DFT results

With r²SCAN, we obtain for the Ni2SrAs2 (101) surface in I4/mmm (As termination above Ni) a surface energy γ of 0.80 J/m^2.
Calculations on the Y4Se2S (10-11) surface in R-3m (half a layer of S termination above Y) with r2SCAN+rVV10 yield a surface energy γ of 1.17 J/m^2.
With r²SCAN, we obtain for the Sc6S5 (131) surface in C2/m (Sc6S5 termination above Sc6S5) a surface energy γ of 0.70 J/m^2.
Calculations on the SnBa (001) surface in Cmcm (SnBa termination above SnBa) with r²SCAN yield a surface energy γ of 0.53 J/m^2.
With r2SCAN+rVV10, we obtain for the (100) surface of KLi2(OH)3 in P21/m (ending in H over O) a surface energy γ of 0.45 J/m^2.
Calculations on the BeZn3Se4 (100) surface in P-43m (half a layer of Zn termination above 2 Se) with r²SCAN yield a surface energy γ of 0.66 J/m^2.
Calculations on the (10-10) surface of Ba2La3Si7 in P-62m (ending in Si over Ba) with r²SCAN yield a surface energy γ of 0.83 J/m^2.
With r²SCAN, we obtain for the delafossite CuLaO2 (01-12) surface (O termination above LaCu) a surface energy γ of 0.60 J/m^2.
Calculations on the Ga2CuY2 (100) surface in C2/m (Ga (out of YGa) termination above Y (out of YGa) and Ga) with r²SCAN yield a surface energy γ of 1.48 J/m^2.
Calculations on the (010) surface of Rb3AuPb4 in Pmmn (ending in half a plane of Rb over Pb) with r²SCAN (remark: The ionisation energy lies outside the usual range, so it may be wrong) yield a surface energy γ of 0.21 J/m^2.
With r²SCAN, we obtain for the In2Ir (010) surface in Fddd (half a layer of Ir2In2 termination above In) a surface energy γ of 1.03 J/m^2.
Calculations on the SnAl3Pt4Sr2 (112) surface in P-4m2 (Al termination above Pt) with r²SCAN yield a surface energy γ of 0.97 J/m^2.